Simulation summary

DD-PBE0 predicts that O-site vacancy in 1:1 In:Zn amorphous oxide (cation atomic ratio) (sample #5 (162 atoms), Fermi level at the CBM, relative to ½O₂) (remark: a learned potential made the glass; not checked against measurements) has a formation energy of the most favorable site in the 0 charge state of 2.53 eV. HSE06 (relaxed in HSE06) gives interstitial H in amorphous In-Ga-Zn oxide (In:Ga:Zn = 1:4:1) (174-atom sample no. 5, Fermi level at the conduction band minimum, against ½H2) (remark: a learned potential made the glass; not checked against measurements) a formation energy of the most favorable site in the +1 charge state of -0.91 eV, a formation energy at the most stable site in charge state -1 (hydride only at charge -1) of 0.33 eV and an energy of formation at the most favourable site as a hydroxyl group with two neighbouring trapped electrons (charge -1) of 0.07 eV. HSE gives H at an interstitial site in amorphous Ga-Zn oxide (Ga:Zn = 1:5 at. ratio) (sample #2 (150 atoms), Fermi level at the CBM, relative to ½H₂) (remark: a learned potential made the glass; not checked against measurements) a formation energy of the most favorable site in the +1 charge state of -0.89 eV, a formation energy at the most stable site in charge state -1 (hydride only at charge -1) of -0.19 eV and an energy of formation at the most favourable site as a hydroxyl group with two neighbouring trapped electrons (charge -1) of -0.06 eV. r²SCAN gives H at an interstitial site in amorphous In-Zn oxide (In:Zn = 1:3 at. ratio) (sample #3 (153 atoms), Fermi level at the CBM, relative to ½H₂) (remark: a learned potential made the glass; not checked against measurements; the trap may ionise in a larger cell) an energy of formation at the most favourable site as a hydroxyl group with two neighbouring trapped electrons (charge -1) of 0.89 eV. r²SCAN gives an O vacancy in amorphous InGaZnO4 of low density (4.75 g/cm³) (168-atom sample no. 8, Fermi level at the conduction band minimum, against ½O2) (remark: a learned potential made the glass; not checked against measurements; corrected for the glass's own relaxation) a formation energy of the most favorable site in the +2 charge state of 2.40 eV. HSE06 (relaxed in HSE06) predicts that H at an interstitial site in amorphous In-Zn oxide (In:Zn = 1:2 at. ratio) (sample #4 (156 atoms), Fermi level at the CBM, relative to ½H₂) (remark: a learned potential made the glass; not checked against measurements) has a formation energy of the most favorable site in the +1 charge state of -1.23 eV and a formation energy at the most stable site in charge state -1 (hydride only at charge -1) of 0.96 eV. HSE06 (relaxed in HSE06) predicts that H_i in amorphous In₂O₃ (sample #1 (180 atoms), Fermi level at the CBM, relative to ½H₂) (remark: a learned potential made the glass; not checked against measurements) has a formation energy of the most favorable site in the +1 charge state of -1.53 eV and a formation energy at the most stable site in charge state -1 (hydride only at charge -1) of 1.32 eV. HSE06 (relaxed in HSE06) predicts that interstitial H in amorphous In-Ga-Zn oxide (In:Ga:Zn = 1:3:2) (168-atom sample no. 3, Fermi level at the conduction band minimum, against ½H2) (remark: a learned potential made the glass; not checked against measurements) has a formation energy of the most favorable site in the +1 charge state of -0.99 eV, a formation energy at the most stable site in charge state -1 (hydride only at charge -1) of 0.67 eV and an energy of formation at the most favourable site as a hydroxyl group with two neighbouring trapped electrons (charge -1) of 0.05 eV. r²SCAN predicts that H at an interstitial site in amorphous Ga-Zn oxide (Ga:Zn = 2:1 at. ratio) (sample #6 (168 atoms), Fermi level at the CBM, relative to ½H₂) (remark: a learned potential made the glass; not checked against measurements) has a formation energy of the most favorable site in the +1 charge state of -0.49 eV and a formation energy at the most stable site in charge state -1 (hydride only at charge -1) of 0.68 eV. DD-PBE0 gives interstitial H in amorphous In-Ga-Zn oxide (In:Ga:Zn = 3:2:1) (174-atom sample no. 2, Fermi level at the conduction band minimum, against ½H2) (remark: a learned potential made the glass; not checked against measurements) a formation energy of the most favorable site in the +1 charge state of -0.74 eV and a formation energy at the most stable site in charge state -1 (hydride only at charge -1) of 0.31 eV. r²SCAN gives V_O defect in amorphous In-Ga-Zn oxide, In/Ga/Zn = 1/3/6 (sample #3 (154 atoms), Fermi level at the CBM, relative to ½O₂) (remark: a learned potential made the glass; not checked against measurements) a formation energy of the most favorable site in the +2 charge state of 2.75 eV and a formation energy of the most favorable site in the 0 charge state of 2.93 eV. HSE06 (relaxed in HSE06) predicts that H interstitial in amorphous In-Ga-Zn-O (In:Ga:Zn = 4:1:1) (sample #1 (174 atoms), Fermi level at the CBM, relative to ½H₂) (remark: a learned potential made the glass; not checked against measurements; includes a lasting rearrangement of the glass) has an energy of formation at the most favourable site as a hydroxyl group with two neighbouring trapped electrons (charge -1) of 0.23 eV. HSE predicts that H at an interstitial site in amorphous Ga-Zn oxide (Ga:Zn = 1:2 at. ratio) (sample #7 (156 atoms), Fermi level at the CBM, relative to ½H₂) (remark: a learned potential made the glass; not checked against measurements) has a formation energy of the most favorable site in the +1 charge state of -0.93 eV and a formation energy at the most stable site in charge state -1 (hydride only at charge -1) of 0.07 eV. r²SCAN gives O-site vacancy in 5:1 In:Zn amorphous oxide (cation atomic ratio) (sample #4 (174 atoms), Fermi level at the CBM, relative to ½O₂) (remark: a learned potential made the glass; not checked against measurements) a formation energy of the most favorable site in the +2 charge state of 1.00 eV and a formation energy of the most favorable site in the 0 charge state of 2.61 eV. DD-PBE0 gives H at an interstitial site in amorphous Ga-Zn oxide (Ga:Zn = 5:1 at. ratio) (sample #3 (174 atoms), Fermi level at the CBM, relative to ½H₂) (remark: a learned potential made the glass; not checked against measurements; includes a lasting rearrangement of the glass) an energy of formation at the most favourable site as a hydroxyl group with two neighbouring trapped electrons (charge -1) of -0.33 eV. HISS predicts that interstitial H in amorphous In-Ga-Zn oxide (In:Ga:Zn = 2:1:2) (161-atom sample no. 4, Fermi level at the conduction band minimum, against ½H2) (remark: a learned potential made the glass; not checked against measurements) has a formation energy at the most stable site in charge state -1 (hydride only at charge -1) of 0.49 eV. r²SCAN gives H at an interstitial site in amorphous In-Ga oxide (In:Ga = 1:1 at. ratio) (sample #7 (180 atoms), Fermi level at the CBM, relative to ½H₂) (remark: a learned potential made the glass; not checked against measurements; includes a lasting rearrangement of the glass) an energy of formation at the most favourable site as a hydroxyl group with two neighbouring trapped electrons (charge -1) of 0.10 eV. DD-PBE0 predicts that an O vacancy in amorphous In-Ga-Zn oxide (In:Ga:Zn = 2:1:1) (171-atom sample no. 1, Fermi level at the conduction band minimum, against ½O2) (remark: a learned potential made the glass; not checked against measurements; corrected for the glass's own relaxation) has a formation energy of the most favorable site in the +2 charge state of 2.87 eV. HSE gives interstitial H in amorphous In-Ga oxide (In:Ga = 3:1) (180-atom sample no. 6, Fermi level at the conduction band minimum, against ½H2) (remark: a learned potential made the glass; not checked against measurements; includes a lasting rearrangement of the glass) an energy of formation at the most favourable site as a hydroxyl group with two neighbouring trapped electrons (charge -1) of 0.37 eV. HISS predicts that H interstitial in amorphous In-Ga-Zn-O (In:Ga:Zn = 5:1:3) (sample #5 (168 atoms), Fermi level at the CBM, relative to ½H₂) (remark: a learned potential made the glass; not checked against measurements) has a formation energy of the most favorable site in the +1 charge state of -1.34 eV, a formation energy at the most stable site in charge state -1 (hydride only at charge -1) of 0.61 eV and an energy of formation at the most favourable site as a hydroxyl group with two neighbouring trapped electrons (charge -1) of 0.14 eV. HSE06 (relaxed in HSE06) gives H at an interstitial site in amorphous In-Ga oxide (In:Ga = 2:1 at. ratio) (sample #4 (180 atoms), Fermi level at the CBM, relative to ½H₂) (remark: a learned potential made the glass; not checked against measurements; includes a lasting rearrangement of the glass) an energy of formation at the most favourable site as a hydroxyl group with two neighbouring trapped electrons (charge -1) of 0.17 eV. HSE predicts that interstitial H in amorphous In-Ga-Zn oxide (In:Ga:Zn = 2:1:3) (162-atom sample no. 6, Fermi level at the conduction band minimum, against ½H2) (remark: a learned potential made the glass; not checked against measurements; the trap may ionise in a larger cell; includes a lasting rearrangement of the glass) has an energy of formation at the most favourable site as a hydroxyl group with two neighbouring trapped electrons (charge -1) of 0.57 eV. HSE predicts that interstitial H in amorphous Ga2O3 (180-atom sample no. 2, Fermi level at the conduction band minimum, against ½H2) (remark: a learned potential made the glass; not checked against measurements) has a formation energy of the most favorable site in the +1 charge state of -0.04 eV and a formation energy at the most stable site in charge state -1 (hydride only at charge -1) of -0.25 eV. r²SCAN predicts that H at an interstitial site in amorphous In-Ga oxide (In:Ga = 1:5 at. ratio) (sample #1 (180 atoms), Fermi level at the CBM, relative to ½H₂) (remark: a learned potential made the glass; not checked against measurements; includes a lasting rearrangement of the glass) has an energy of formation at the most favourable site as a hydroxyl group with two neighbouring trapped electrons (charge -1) of 0.70 eV. HISS gives H at an interstitial site in amorphous In-W oxide (In:W = 14:1 at. ratio) (sample #1 (156 atoms), Fermi level at the CBM, relative to ½H₂) (remark: a learned potential made the glass; not checked against measurements) a formation energy of the most favorable site in the +1 charge state of -1.33 eV and a formation energy at the most stable site in charge state -1 (hydride only at charge -1) of 0.86 eV. r²SCAN gives V_O defect in amorphous In-Ga-Zn oxide, In/Ga/Zn = 10/1/1 (sample #4 (177 atoms), Fermi level at the CBM, relative to ½O₂) (remark: a learned potential made the glass; not checked against measurements) a formation energy of the most favorable site in the +2 charge state of 0.99 eV. HSE06 (relaxed in HSE06) gives H at an interstitial site in amorphous In-Zn oxide (In:Zn = 2:1 at. ratio) (sample #8 (168 atoms), Fermi level at the CBM, relative to ½H₂) (remark: a learned potential made the glass; not checked against measurements) a formation energy at the most stable site in charge state -1 (hydride only at charge -1) of 1.07 eV and an energy of formation at the most favourable site as a hydroxyl group with two neighbouring trapped electrons (charge -1) of 0.37 eV. HSE06 (relaxed in HSE06) predicts that interstitial H in amorphous In-Ga-Zn oxide (In:Ga:Zn = 1:1:2) (162-atom sample no. 8, Fermi level at the conduction band minimum, against ½H2) (remark: a learned potential made the glass; not checked against measurements) has a formation energy of the most favorable site in the +1 charge state of -0.83 eV and a formation energy at the most stable site in charge state -1 (hydride only at charge -1) of 0.62 eV. HSE06 (relaxed in HSE06) predicts that V_O defect in amorphous In-Ga-Zn oxide, In/Ga/Zn = 1/2/1 (sample #3 (171 atoms), Fermi level at the CBM, relative to ½O₂) (remark: a learned potential made the glass; not checked against measurements) has a formation energy of the most favorable site in the 0 charge state of 2.58 eV.